Simulation summary

According to PBE0, Mg5ZnTe2SSe3 (space group P1) (remark: doubtful: it includes the strain energy of another functional's geometry) has an energy of mixing from Mg5ZnS3Se3 and Mg5ZnTe3Se3 in the R3 structure of 0.630 meV/atom.